First-principles data

With RPBE//r2SCAN+rVV10, we obtain for the reaction Ru(EtCp)2 → C14H17Ru* + H* (by C-H scission; Ru(EtCp)2 = bis(ethylcyclopentadienyl)ruthenium) on clean Ru(0001) (in-plane cell area 1.01 nm²) (remark: not checked against measurements) a reaction energy from the separated reactants to the adsorbed products, with the surface annealed of 0.83 eV.
With r2SCAN+rVV10, we obtain for pseudomorphic Os on Re(0001) (3 monolayers) an E_vac − EF of 5.43 eV, a shortest distance between the first layer and substrate Re atoms of 2.70 Å, a QTAIM (Bader) charge per atom of the first layer of -0.16 e, a magnitude of the topmost atomic layer's Hirshfeld magnetic moment per atom (spin only) of 0.00 Bohr magnetons and a first moment of the top layer's d-projected DOS relative to EF of -1.75 eV.